LDA run on Ir2Si2Sr (I4/mmm), neutral Si-on-Ir antisite, supercell size: 45 atoms, reference: pure elements (remark: doubtful: it includes the strain energy of another functional's geometry) finished: defect formation enthalpy ΔHf = 2.48 eV
r2SCAN+D3(BJ) run on IrRh7 (Fm-3m), neutral vacancy on the Rh sublattice (next to 2 Ir and 10 Rh), 32-atom supercell, Rh-rich conditions finished: defect formation enthalpy ΔHf = 2.07 eV